Relaxed structures from a DFT study of OH on Sb's site in free-standing monolayer antimonene (buckled honeycomb)

They can include metastable forms and reference structures, such as a clean host or a free molecule. Learned potentials proposed many of the starting structures, and made any amorphous part.

A slab (HOSb71, charge -2), relaxed in HSE06:
73
Lattice="24.4802 0 0 -12.2401 21.2005 0 0 0 18" pbc="T T F"
Sb 4.143 0.114 7.372
Sb 0.001 14.08 7.419
Sb -2.063 17.667 7.434
Sb 2.047 17.65 7.414
Sb 12.239 0.027 7.502
Sb 16.323 0.024 7.512
Sb 8.164 0.056 7.537
Sb -0.023 0.186 7.456
Sb -2.044 10.519 7.504
Sb 2.055 10.474 7.53
Sb -4.108 14.116 7.499
Sb 4.1 14.073 7.47
Sb -6.18 17.731 7.518
Sb 6.152 17.658 7.494
Sb -10.211 17.756 7.546
Sb 20.385 0.039 7.56
Sb 18.307 3.554 7.642
Sb 22.404 3.552 7.631
Sb 0.056 6.872 7.608
Sb 20.365 7.038 7.632
Sb 6.14 10.534 7.599
Sb 18.32 10.605 7.634
Sb 8.202 14.139 7.593
Sb -8.185 14.175 7.625
Sb 10.276 17.768 7.599
Sb 6.115 3.562 7.676
Sb 10.237 3.554 7.656
Sb 14.271 3.573 7.671
Sb 4.03 6.862 7.716
Sb 8.169 7.035 7.719
Sb 16.295 7.081 7.741
Sb 10.225 10.601 7.71
Sb 14.271 10.614 7.738
Sb 12.256 14.172 7.668
Sb 12.242 7.084 7.769
Sb 2.005 2.418 8.218
Sb -2.017 15.3 9.024
Sb 2.033 15.288 9.009
Sb 0.005 18.816 9.022
Sb 4.067 18.822 9.046
Sb 6.08 1.137 9.132
Sb 14.277 1.133 9.146
Sb -1.979 8.163 9.139
Sb 0.006 11.742 9.053
Sb 4.059 11.744 9.113
Sb -4.036 11.775 9.124
Sb 6.09 15.305 9.101
Sb -6.087 15.359 9.138
Sb -4.074 18.857 9.069
Sb 8.146 18.87 9.135
Sb -8.185 19.041 9.069
Sb 12.31 19.075 9.132
Sb 10.237 1.144 9.173
Sb 18.322 1.156 9.177
Sb 22.443 1.172 9.16
Sb 20.37 4.693 9.243
Sb 2.006 8.17 9.219
Sb 6.054 8.179 9.244
Sb 8.13 11.795 9.22
Sb 10.2 15.392 9.211
Sb 14.29 15.437 9.214
Sb -0.024 4.562 9.279
Sb 8.173 4.658 9.287
Sb 12.239 4.688 9.315
Sb 16.31 4.695 9.302
Sb 10.174 8.26 9.337
Sb 18.383 8.272 9.269
Sb 12.236 11.839 9.31
Sb 16.336 11.845 9.266
Sb 4.142 4.582 9.403
Sb 14.281 8.273 9.363
O 1.953 1.793 10.108
H 2.514 2.375 10.628

A slab (HOSb71, charge +2), relaxed in HSE06:
73
Lattice="24.4802 0 0 -12.2401 21.2005 0 0 0 18" pbc="T T F"
Sb 14.238 3.526 7.808
Sb 18.334 3.527 7.905
Sb 10.107 3.564 7.914
Sb 12.172 7.081 7.921
Sb 16.289 7.088 7.896
Sb -0.085 21.116 7.903
Sb 22.398 3.572 8.048
Sb 20.379 7.083 7.992
Sb 14.261 10.62 7.987
Sb 10.199 10.691 8.028
Sb 4.02 21.149 8
Sb 0.049 7.082 8.142
Sb 8.119 7.118 8.071
Sb -6.118 10.622 8.071
Sb -2 10.571 8.131
Sb 12.298 14.249 8.081
Sb 2.07 17.619 8.148
Sb -7.363 21.053 8.145
Sb 8.11 21.16 8.068
Sb 0.033 0.177 8.223
Sb 6.082 10.588 8.226
Sb -8.116 14.122 8.163
Sb -4.036 14.076 8.238
Sb 0.035 14.096 8.228
Sb 8.182 14.208 8.195
Sb -2.032 17.615 8.235
Sb 6.17 17.66 8.182
Sb -10.053 17.803 8.156
Sb 10.3 17.839 8.215
Sb 1.952 3.417 8.29
Sb 3.995 6.928 8.304
Sb 2.084 10.568 8.256
Sb 4.108 14.122 8.254
Sb -5.972 17.434 8.329
Sb -4.364 20.952 8.297
Sb 6.149 3.481 8.353
O 1.472 1.487 9.238
Sb 10.199 1.228 9.515
Sb 14.165 1.232 9.499
Sb 12.241 4.681 9.483
Sb 16.254 4.704 9.468
Sb 14.238 8.215 9.535
Sb 18.272 1.227 9.591
Sb 20.299 4.73 9.598
Sb 18.3 8.211 9.592
Sb 10.218 8.307 9.608
Sb 12.269 11.838 9.636
Sb 22.324 1.247 9.697
Sb 8.268 4.803 9.729
Sb -2.086 8.188 9.695
Sb 16.273 11.713 9.689
Sb 14.34 15.398 9.73
Sb 0.044 18.9 9.711
Sb 4.09 18.881 9.728
Sb -0.098 4.726 9.757
Sb 6.123 8.183 9.805
Sb -4.065 11.672 9.767
Sb -0.007 11.724 9.825
Sb 8.211 11.789 9.751
Sb 2.054 15.316 9.841
Sb 6.15 15.34 9.848
Sb 10.294 15.399 9.754
Sb -7.955 18.844 9.827
Sb 8.177 18.908 9.805
Sb 12.422 19.007 9.823
Sb 2 8.213 9.886
Sb 4.096 11.775 9.89
Sb -6.097 15.097 9.928
Sb -2.003 15.261 9.859
Sb 4.015 4.54 9.955
Sb -4.03 18.684 9.982
Sb 6.211 1.276 10.153
H 1.339 1.543 10.192

A slab (HOSb71, charge +2), relaxed in HSE06:
73
Lattice="24.4802 0 0 -12.2401 21.2005 0 0 0 18" pbc="T T F"
Sb 14.305 3.544 7.81
Sb 18.445 3.582 7.874
Sb 12.261 7.103 7.927
Sb 16.378 7.099 7.911
Sb 4.146 21.131 7.872
Sb 10.218 3.544 7.952
Sb -4.041 7.135 8.044
Sb 8.18 7.095 8.041
Sb 14.294 10.633 7.995
Sb -6.122 10.709 8.021
Sb 0.045 21.167 8.019
Sb 6.164 3.589 8.093
Sb 10.194 10.631 8.094
Sb -8.218 14.263 8.079
Sb 1.999 17.633 8.145
Sb 14.137 17.818 8.134
Sb 11.436 21.072 8.096
Sb -4.035 21.179 8.105
Sb 4.051 0.196 8.232
Sb 4.035 7.096 8.166
Sb -2.005 10.608 8.218
Sb 6.079 10.581 8.153
Sb 4.041 14.109 8.227
Sb 8.113 14.085 8.231
Sb 12.195 14.132 8.153
Sb -4.104 14.227 8.202
Sb 6.106 17.63 8.208
Sb -2.097 17.678 8.202
Sb -6.219 17.856 8.227
Sb 2.134 3.437 8.287
Sb 22.414 3.498 8.32
Sb 0.088 6.95 8.288
Sb 1.996 10.587 8.261
Sb -0.034 14.14 8.259
Sb 10.047 17.447 8.295
Sb 8.444 20.972 8.279
O 2.599 1.502 9.233
Sb 14.398 1.247 9.495
Sb 18.35 1.245 9.472
Sb 12.31 4.719 9.498
Sb 16.322 4.692 9.465
Sb 14.327 8.231 9.547
Sb 10.287 1.24 9.63
Sb 10.261 8.231 9.632
Sb 18.343 8.318 9.591
Sb 16.29 11.853 9.635
Sb 6.225 1.258 9.734
Sb 8.257 4.746 9.651
Sb 20.288 4.812 9.692
Sb 6.158 8.207 9.731
Sb 12.288 11.736 9.698
Sb -4.135 11.802 9.748
Sb 14.214 15.418 9.717
Sb -0.009 18.894 9.741
Sb 4.036 18.92 9.688
Sb 4.164 4.741 9.785
Sb -2.049 8.195 9.785
Sb 4.082 11.746 9.834
Sb 8.141 11.696 9.783
Sb 2.026 15.333 9.842
Sb 6.082 15.284 9.844
Sb -6.22 15.413 9.76
Sb -4.103 18.918 9.831
Sb 12.027 18.867 9.785
Sb -8.354 19.02 9.821
Sb 0.056 4.56 9.934
Sb 2.069 8.231 9.89
Sb -0.022 11.79 9.89
Sb 10.175 15.121 9.909
Sb -2.073 15.353 9.86
Sb 8.108 18.696 9.953
Sb 22.358 1.292 10.12
H 2.717 1.552 10.19

A slab (HOSb71, charge +1, net moment 1 μB), relaxed in HSE06:
73
Lattice="24.4802 0 0 -12.2401 21.2005 0 0 0 18" pbc="T T F"
Sb 12.194 0.007 7.6
Sb 14.325 3.543 7.609
Sb 10.251 3.572 7.633
Sb -4.044 7.033 7.623
Sb 4.073 7.007 7.649
Sb 8.218 7.093 7.633
Sb 12.28 7.091 7.629
Sb 16.354 7.068 7.628
Sb -6.113 10.606 7.597
Sb 6.102 10.558 7.6
Sb 10.23 10.636 7.61
Sb 14.297 10.631 7.629
Sb -0.052 14.105 7.641
Sb 4.028 14.086 7.596
Sb 8.13 14.115 7.599
Sb -8.172 14.184 7.625
Sb 1.971 17.648 7.596
Sb 6.068 17.638 7.617
Sb 4.049 21.185 7.599
Sb 8.104 0.025 7.65
Sb 3.903 0.422 7.717
Sb 2.316 3.17 7.716
Sb 18.423 3.516 7.665
Sb 6.254 3.611 7.672
Sb 0.112 6.817 7.744
Sb -2.002 10.534 7.66
Sb 2.005 10.52 7.653
Sb -4.12 14.203 7.661
Sb 12.255 14.198 7.665
Sb -2.129 17.679 7.654
Sb 10.149 17.696 7.722
Sb -6.283 17.891 7.747
Sb 8.16 21.144 7.724
Sb 22.503 3.416 7.817
Sb 14.209 17.781 7.818
Sb 0.194 0.11 8.653
Sb 10.188 1.214 9.235
Sb 14.262 1.181 9.21
Sb 12.313 4.734 9.241
Sb 16.366 4.714 9.245
Sb 6.145 8.218 9.235
Sb 10.256 8.297 9.241
Sb 14.327 8.273 9.242
Sb 18.409 8.259 9.227
Sb 4.072 11.736 9.223
Sb -4.081 11.779 9.225
Sb 8.153 11.762 9.211
Sb 12.265 11.818 9.246
Sb 16.356 11.815 9.228
Sb 2.013 15.297 9.22
Sb 6.077 15.27 9.211
Sb 4.021 18.829 9.211
Sb -0.042 18.86 9.223
Sb 18.318 1.151 9.26
Sb 6.118 1.283 9.293
Sb 4.169 4.659 9.292
Sb 20.441 4.731 9.307
Sb 8.284 4.784 9.297
Sb -1.978 8.131 9.26
Sb 2.079 8.179 9.31
Sb 0.005 11.757 9.277
Sb -2.057 15.328 9.278
Sb 10.155 15.29 9.26
Sb 14.317 15.338 9.309
Sb -6.189 15.423 9.262
Sb 8.057 18.786 9.32
Sb -4.119 18.913 9.312
Sb 0.223 4.397 9.375
Sb -8.323 19.198 9.378
Sb 22.192 1.181 9.565
Sb 12.115 18.628 9.564
H 1.831 1.058 10.256
O 1.012 0.573 10.404

A slab (HOSb71, charge +1, net moment 1 μB), relaxed in HSE06:
73
Lattice="24.4802 0 0 -12.2401 21.2005 0 0 0 18" pbc="T T F"
Sb -7.981 21.112 7.833
Sb 10.187 3.528 7.942
Sb 14.268 3.539 7.904
Sb 18.346 3.552 7.936
Sb -4.09 7.09 7.938
Sb 12.219 7.082 7.937
Sb 16.306 7.09 7.904
Sb -6.118 10.629 7.908
Sb 14.27 10.633 7.939
Sb -4.038 14.133 7.922
Sb -8.15 14.169 7.945
Sb -1.984 17.648 7.93
Sb -6.064 17.657 7.914
Sb -4.031 21.178 7.913
Sb 0.033 21.185 7.919
Sb 6.099 3.526 8.025
Sb 22.397 3.573 8.034
Sb 8.145 7.055 8.013
Sb -1.999 10.596 7.972
Sb 10.196 10.618 8.002
Sb 0.06 14.114 8.007
Sb 12.256 14.175 8.015
Sb 2.099 17.646 8.005
Sb -10.191 17.711 8.026
Sb 4.116 21.187 7.968
Sb 0.043 7.091 8.056
Sb 2.087 10.571 8.107
Sb 6.104 10.571 8.113
Sb 4.132 14.118 8.108
Sb 8.19 14.184 8.113
Sb 6.181 17.662 8.105
Sb 8.174 21.172 8.054
Sb 0.077 0.177 8.189
Sb 1.938 3.401 8.19
Sb 3.994 6.949 8.161
Sb 10.272 17.822 8.161
O 1.45 1.533 9.237
Sb 6.149 1.116 9.543
Sb 10.24 1.164 9.538
Sb 14.292 1.195 9.533
Sb 12.239 4.714 9.532
Sb 16.29 4.736 9.52
Sb 14.274 8.262 9.53
Sb 18.336 8.278 9.522
Sb -4.076 11.78 9.537
Sb 16.33 11.799 9.535
Sb -6.076 15.305 9.54
Sb -4.034 18.832 9.529
Sb -8.079 18.873 9.543
Sb 18.352 1.226 9.588
Sb 8.176 4.688 9.606
Sb 20.327 4.766 9.587
Sb -2.074 8.247 9.592
Sb 10.208 8.247 9.594
Sb -0.002 11.771 9.639
Sb 12.255 11.792 9.595
Sb -2.018 15.306 9.56
Sb 14.321 15.332 9.608
Sb 0.028 18.85 9.558
Sb 4.097 18.872 9.636
Sb 22.389 1.246 9.685
Sb -0.072 4.742 9.685
Sb 6.12 8.164 9.685
Sb 4.097 11.772 9.74
Sb 8.198 11.771 9.674
Sb 2.057 15.316 9.656
Sb 6.146 15.322 9.739
Sb 10.283 15.374 9.686
Sb 4.059 4.534 9.757
Sb 2.017 8.235 9.759
Sb 8.169 18.891 9.757
Sb 12.396 18.974 9.757
H 1.223 1.664 10.167

A slab (HOSb71), relaxed in HSE06:
73
Lattice="24.4802 0 0 -12.2401 21.2005 0 0 0 18" pbc="T T F"
Sb -4.111 14.15 7.638
Sb -0.015 14.192 7.638
Sb 4.095 14.193 7.635
Sb 8.192 14.151 7.632
Sb 14.281 3.519 7.74
Sb 10.181 10.523 7.697
Sb 14.281 10.523 7.72
Sb 18.381 10.522 7.705
Sb -2.042 10.615 7.7
Sb 2.039 10.635 7.737
Sb 6.122 10.617 7.692
Sb 12.244 14.033 7.669
Sb 16.318 14.033 7.671
Sb 14.28 17.476 7.669
Sb -6.169 17.685 7.662
Sb -2.096 17.742 7.692
Sb 2.041 17.733 7.69
Sb 6.177 17.743 7.692
Sb 10.249 17.686 7.663
Sb 7.855 0.05 7.839
Sb 12.153 0.015 7.761
Sb 16.409 0.015 7.764
Sb 20.706 0.05 7.845
Sb 10.126 3.522 7.777
Sb 18.435 3.522 7.785
Sb -4.013 6.998 7.834
Sb 8.094 6.999 7.823
Sb 12.219 7.014 7.759
Sb 16.343 7.014 7.764
Sb -11.764 21.145 7.768
Sb -8.636 21.144 7.766
Sb 4.024 7.096 7.95
Sb -1.848 3.566 8.027
Sb 5.927 3.565 8.019
Sb 0.055 7.095 7.957
Sb 2.04 3.434 8.735
Sb -6.159 15.306 9.25
Sb -2.077 15.347 9.242
Sb 2.041 15.348 9.247
Sb 6.159 15.346 9.239
Sb 10.24 15.305 9.247
Sb 14.28 1.166 9.334
Sb 12.219 11.701 9.302
Sb 16.34 11.702 9.306
Sb -4.094 11.81 9.275
Sb 8.175 11.809 9.267
Sb -0.02 11.862 9.281
Sb 4.102 11.862 9.277
Sb 14.28 15.157 9.307
Sb -8.26 18.769 9.285
Sb -4.174 18.835 9.336
Sb -0.028 18.843 9.325
Sb 4.109 18.842 9.326
Sb 8.255 18.833 9.338
Sb 12.341 18.769 9.286
Sb 10.049 1.167 9.368
Sb 18.511 1.166 9.374
Sb 12.221 4.657 9.361
Sb 16.337 4.657 9.366
Sb 10.176 8.203 9.36
Sb 14.279 8.186 9.352
Sb 18.383 8.203 9.369
Sb -2.05 8.335 9.416
Sb 6.132 8.336 9.406
Sb 5.689 1.115 9.481
Sb 22.872 1.114 9.487
Sb 8.136 4.662 9.472
Sb 20.424 4.662 9.483
Sb 2.042 8.408 9.512
Sb -0.108 4.946 9.817
Sb 4.19 4.947 9.809
H 2.041 1.369 10.093
O 2.048 2.292 10.368

A slab (HOSb71), relaxed in HSE06:
73
Lattice="24.4802 0 0 -12.2401 21.2005 0 0 0 18" pbc="T T F"
Sb -8.028 21.126 7.989
Sb 8.177 0.012 8.177
Sb 6.078 3.515 8.239
Sb 10.177 3.519 8.244
Sb -4.06 14.109 8.197
Sb -8.16 14.162 8.232
Sb -6.121 17.649 8.171
Sb -10.206 17.715 8.236
Sb -2.021 17.659 8.178
Sb 0.033 21.197 8.211
Sb 16.365 0.003 8.298
Sb 0.002 0.178 8.313
Sb 1.889 3.44 8.309
Sb 14.262 3.54 8.276
Sb 18.334 3.554 8.348
Sb 8.145 7.044 8.273
Sb 12.225 7.071 8.275
Sb 16.302 7.076 8.309
Sb 20.368 7.077 8.338
Sb -2.02 10.56 8.279
Sb 2.06 10.557 8.347
Sb 6.098 10.563 8.335
Sb 10.195 10.603 8.277
Sb 14.267 10.61 8.27
Sb 18.344 10.612 8.261
Sb 0.035 14.108 8.251
Sb 4.116 14.115 8.33
Sb 8.181 14.173 8.338
Sb 12.251 14.159 8.27
Sb 2.081 17.653 8.26
Sb 20.434 0.005 8.386
Sb 22.361 3.577 8.404
Sb 0.013 7.034 8.372
Sb 3.989 6.953 8.375
Sb 6.167 17.674 8.36
Sb 10.251 17.805 8.381
H 2.31 1.021 9.146
O 1.452 1.517 9.247
Sb -8.125 18.922 9.749
Sb 6.071 1.109 9.752
Sb 10.224 1.146 9.822
Sb -4.072 11.781 9.845
Sb -6.08 15.306 9.81
Sb -2.035 15.313 9.802
Sb -4.079 18.843 9.763
Sb 0 18.837 9.811
Sb 14.28 1.17 9.863
Sb 18.36 1.196 9.95
Sb 4.005 4.519 9.925
Sb 8.125 4.674 9.858
Sb 12.2 4.704 9.867
Sb 16.265 4.723 9.922
Sb -2.055 8.238 9.934
Sb 6.101 8.164 9.91
Sb 10.179 8.242 9.88
Sb 14.251 8.264 9.892
Sb 18.325 8.29 9.912
Sb -0.006 11.774 9.893
Sb 8.172 11.771 9.905
Sb 12.234 11.798 9.877
Sb 16.309 11.818 9.855
Sb 2.044 15.307 9.884
Sb 10.262 15.368 9.912
Sb 14.297 15.36 9.852
Sb 4.08 18.85 9.908
Sb 12.37 19.006 9.928
Sb 22.459 1.223 10.005
Sb -0.029 4.675 9.997
Sb 20.321 4.76 9.994
Sb 2.025 8.223 9.998
Sb 4.086 11.764 9.952
Sb 6.134 15.311 9.958
Sb 8.173 18.868 10.011

A slab (HOSb71), relaxed in HSE06:
73
Lattice="24.4802 0 0 -12.2401 21.2005 0 0 0 18" pbc="T T F"
Sb 12.213 0.017 7.645
Sb 6.123 10.568 7.642
Sb 8.122 0.03 7.662
Sb 6.287 3.627 7.666
Sb 10.288 3.584 7.672
Sb 14.36 3.554 7.716
Sb 4.088 7.016 7.661
Sb 8.25 7.114 7.669
Sb 12.309 7.105 7.728
Sb 2.003 10.514 7.698
Sb 10.259 10.657 7.712
Sb -0.056 14.099 7.699
Sb 4.039 14.091 7.65
Sb 8.149 14.127 7.716
Sb -2.13 17.675 7.699
Sb 1.985 17.651 7.651
Sb 4.066 21.194 7.718
Sb 3.892 0.439 7.762
Sb 2.327 3.146 7.768
Sb -4.033 7.005 7.803
Sb 16.378 7.072 7.779
Sb -2.01 10.514 7.777
Sb -6.108 10.605 7.758
Sb 14.315 10.646 7.776
Sb -8.188 14.203 7.795
Sb -4.137 14.199 7.775
Sb 12.265 14.227 7.847
Sb 6.091 17.648 7.761
Sb -6.312 17.902 7.844
Sb 18.453 3.508 7.853
Sb 0.107 6.775 7.851
Sb 22.506 3.349 8.04
Sb 10.148 17.703 7.981
Sb 14.153 17.817 8.034
Sb 8.157 21.135 7.976
Sb 0.085 0.048 8.737
Sb 6.146 8.211 9.248
Sb 4.069 11.725 9.25
Sb 10.183 1.214 9.252
Sb 14.242 1.174 9.287
Sb 6.135 1.3 9.282
Sb 4.198 4.661 9.282
Sb 12.314 4.731 9.311
Sb 8.293 4.787 9.305
Sb 2.099 8.167 9.34
Sb 10.255 8.298 9.308
Sb 8.141 11.747 9.283
Sb -4.069 11.783 9.349
Sb 0.017 11.753 9.335
Sb 6.056 15.248 9.299
Sb -2.051 15.336 9.335
Sb 2.008 15.291 9.259
Sb 3.996 18.819 9.3
Sb -4.116 18.93 9.339
Sb -0.049 18.859 9.252
Sb 18.274 1.141 9.437
Sb 16.366 4.711 9.384
Sb -1.952 8.118 9.387
Sb 14.329 8.273 9.365
Sb 18.415 8.255 9.383
Sb 12.264 11.818 9.379
Sb 16.358 11.821 9.379
Sb 10.128 15.256 9.434
Sb -6.185 15.448 9.381
Sb 0.275 4.366 9.492
Sb 20.456 4.713 9.501
Sb 14.313 15.358 9.492
Sb 8.016 18.762 9.539
Sb -8.316 19.251 9.482
Sb 22.185 1.149 9.828
Sb 12.099 18.638 9.833
H 1.88 1.099 10.074
O 1.081 0.639 10.358

A slab (HOSb71, charge -1, net moment 1 μB), relaxed in HSE06:
73
Lattice="24.4802 0 0 -12.2401 21.2005 0 0 0 18" pbc="T T F"
Sb -4.093 14.121 7.71
Sb -0.002 14.131 7.665
Sb 4.107 14.131 7.671
Sb 8.2 14.127 7.727
Sb -2.075 17.703 7.704
Sb 2.053 17.683 7.666
Sb 6.18 17.702 7.717
Sb 3.98 0.018 7.834
Sb 12.213 0.021 7.757
Sb 16.369 0.021 7.761
Sb 14.292 3.542 7.827
Sb -2.025 10.551 7.769
Sb 2.053 10.557 7.797
Sb 6.134 10.557 7.779
Sb 10.217 10.566 7.813
Sb 14.291 10.57 7.828
Sb 18.366 10.566 7.8
Sb 12.261 14.118 7.798
Sb 16.32 14.119 7.787
Sb -10.194 17.662 7.814
Sb -6.161 17.69 7.783
Sb 10.269 17.697 7.804
Sb 0.146 0.038 7.872
Sb 8.045 0.062 7.874
Sb 20.533 0.057 7.885
Sb 10.18 3.528 7.884
Sb 18.404 3.526 7.884
Sb -4.046 7.013 7.914
Sb 8.151 7.014 7.923
Sb 12.244 7.048 7.87
Sb 16.34 7.047 7.866
Sb 0.067 6.991 8.023
Sb 4.043 7.001 8.025
Sb -1.933 3.547 8.094
Sb 6.033 3.554 8.092
Sb 2.06 3.247 8.686
Sb -4.055 11.786 9.346
Sb 0.002 11.814 9.325
Sb 4.1 11.813 9.331
Sb -2.035 15.322 9.272
Sb 2.05 15.315 9.25
Sb 6.135 15.322 9.286
Sb 0.008 18.825 9.295
Sb 4.093 18.827 9.301
Sb 10.196 1.143 9.435
Sb 14.29 1.144 9.365
Sb 18.384 1.145 9.441
Sb 8.161 11.79 9.36
Sb 12.247 11.77 9.411
Sb 16.34 11.772 9.402
Sb -6.098 15.301 9.355
Sb 10.206 15.305 9.373
Sb 14.294 15.3 9.406
Sb -4.097 18.84 9.372
Sb 8.197 18.84 9.389
Sb -8.182 18.878 9.41
Sb 12.293 18.884 9.43
Sb 12.254 4.684 9.461
Sb 16.331 4.685 9.459
Sb 10.208 8.245 9.467
Sb 14.294 8.234 9.458
Sb 18.378 8.247 9.457
Sb -2.022 8.268 9.481
Sb 6.13 8.274 9.489
Sb 5.97 1.109 9.552
Sb 22.603 1.11 9.565
Sb 8.194 4.684 9.569
Sb 20.39 4.688 9.567
Sb 2.052 8.323 9.567
Sb -0.06 4.796 9.841
Sb 4.166 4.808 9.844
H 2.011 1.221 10.045
O 2.109 2.138 10.335

A slab (HOSb71, charge -1, net moment 1 μB), relaxed in HSE06:
73
Lattice="24.4802 0 0 -12.2401 21.2005 0 0 0 18" pbc="T T F"
Sb 12.225 0.023 7.719
Sb 2.024 10.537 7.709
Sb 6.134 10.58 7.719
Sb -0.023 14.121 7.668
Sb 4.081 14.118 7.671
Sb -2.103 17.686 7.709
Sb 2.026 17.676 7.67
Sb 8.098 0.03 7.788
Sb 16.349 0.018 7.776
Sb 2.069 3.413 7.838
Sb 6.118 3.531 7.805
Sb 10.202 3.546 7.792
Sb 14.298 3.552 7.812
Sb 4.077 7.004 7.785
Sb 8.172 7.063 7.792
Sb 12.258 7.078 7.835
Sb -2.047 10.552 7.76
Sb 10.225 10.608 7.812
Sb 18.345 10.591 7.832
Sb -4.125 14.151 7.759
Sb 8.191 14.154 7.777
Sb 6.148 17.683 7.797
Sb 3.974 0.091 7.854
Sb 18.406 3.539 7.921
Sb 0.001 6.923 7.875
Sb 20.411 7.039 7.886
Sb 16.331 7.067 7.877
Sb 14.285 10.611 7.876
Sb 12.267 14.172 7.921
Sb 16.301 14.158 7.885
Sb -6.242 17.74 7.874
Sb 10.227 17.742 8.021
Sb 8.233 21.187 8.019
Sb 22.462 3.436 8.088
Sb 14.209 17.735 8.087
Sb 0.237 0.142 8.679
Sb 0.01 11.78 9.299
Sb 4.064 11.763 9.28
Sb -2.034 15.319 9.298
Sb 2.027 15.305 9.253
Sb 6.085 15.282 9.33
Sb -0.021 18.839 9.28
Sb 4.037 18.83 9.329
Sb 6.057 1.189 9.413
Sb 10.199 1.169 9.362
Sb 14.266 1.157 9.356
Sb 4.06 4.656 9.407
Sb 8.16 4.712 9.402
Sb 12.239 4.703 9.412
Sb -2.01 8.243 9.438
Sb 2.05 8.216 9.375
Sb 10.192 8.249 9.412
Sb 6.113 8.251 9.361
Sb -4.058 11.791 9.367
Sb 8.136 11.78 9.357
Sb -6.106 15.338 9.436
Sb -4.1 18.867 9.376
Sb 18.329 1.157 9.485
Sb 16.313 4.702 9.469
Sb 14.28 8.245 9.467
Sb 18.376 8.256 9.466
Sb 12.228 11.778 9.469
Sb 16.337 11.787 9.465
Sb 10.168 15.299 9.486
Sb 0.13 4.601 9.551
Sb 20.403 4.738 9.568
Sb 14.305 15.301 9.567
Sb 8.085 18.802 9.563
Sb -8.189 19.008 9.552
Sb 22.313 1.189 9.835
Sb 12.191 18.733 9.835
H 2.004 1.131 10.039
O 1.183 0.716 10.332

A slab (HOSb71, charge -2), relaxed in HSE06:
73
Lattice="24.4802 0 0 -12.2401 21.2005 0 0 0 18" pbc="T T F"
Sb -7.591 20.953 7.644
Sb 4.074 14.118 7.901
Sb 2.006 10.539 8.018
Sb 6.128 10.543 7.993
Sb -4.096 14.087 8.04
Sb -0.044 14.13 7.957
Sb 8.187 14.14 7.955
Sb 1.995 17.686 7.97
Sb 6.127 17.705 7.965
Sb 14.231 17.746 8.009
Sb 10.248 17.763 8.044
Sb 16.332 0.046 8.096
Sb -2.04 10.484 8.087
Sb 10.223 10.574 8.11
Sb 12.26 14.148 8.059
Sb -8.154 14.16 8.085
Sb -6.179 17.725 8.122
Sb -2.133 17.722 8.072
Sb 12.206 0.039 8.156
Sb 20.427 0.082 8.179
Sb 0.066 0.198 8.176
Sb 4.026 6.986 8.189
Sb 8.178 7.001 8.217
Sb 14.279 10.567 8.197
Sb 18.331 10.579 8.187
Sb 8.088 0.086 8.261
Sb 10.196 3.502 8.301
Sb 18.343 3.543 8.323
Sb 6.064 3.561 8.308
Sb 14.26 3.554 8.291
Sb 0.038 6.904 8.282
Sb 20.371 7.021 8.311
Sb 12.256 7.06 8.289
Sb 16.306 7.057 8.333
Sb 22.434 3.538 8.399
Sb 2.051 3.101 8.748
Sb 4.076 11.782 9.533
Sb 2.039 15.292 9.514
Sb 6.106 15.309 9.507
Sb -0.006 11.793 9.592
Sb 8.126 11.807 9.593
Sb -2.053 15.312 9.597
Sb 10.183 15.352 9.591
Sb 14.276 15.4 9.635
Sb -0.02 18.812 9.644
Sb 4.059 18.815 9.579
Sb 8.145 18.836 9.635
Sb -8.231 18.999 9.566
Sb 6.087 8.251 9.695
Sb -4.035 11.765 9.681
Sb 12.22 11.826 9.712
Sb 16.306 11.851 9.744
Sb -6.085 15.244 9.696
Sb -4.145 18.862 9.747
Sb 12.274 18.985 9.657
Sb 5.932 1.116 9.753
Sb 14.285 1.113 9.762
Sb 18.329 1.116 9.809
Sb -1.993 8.206 9.804
Sb 2.043 8.282 9.76
Sb 10.173 8.281 9.801
Sb 22.482 1.11 9.859
Sb 10.277 1.161 9.901
Sb 8.149 4.689 9.884
Sb 12.21 4.703 9.9
Sb 16.294 4.694 9.926
Sb 14.261 8.283 9.892
Sb 18.357 8.288 9.881
Sb -0.013 4.653 10.044
Sb 20.362 4.701 9.963
Sb 4.097 4.76 9.969
H 1.976 1.16 10.199
O 2.44 1.996 10.356
